According to r2SCAN+rVV10, triclinic Li4Cr2TcO7 (space group P1, #1) has a magnetization M of 0.50 μ_B/atom.